Calculated properties

* intermetallic Co3Ni2Pt (space group Cmmm): r2SCAN meta-GGA volume 12 A^3/atom
* Al4Si3O12 (space group Pnma): r2SCAN meta-GGA bulk elastic modulus 98 GPa
* CrV(BO3)2 (space group R-3): r2SCAN+U bulk elastic modulus 210 GPa
* Sr3W2O3N4 (space group Fmm2): HSE06 hybrid DFT computed minimum direct band gap 3.02 eV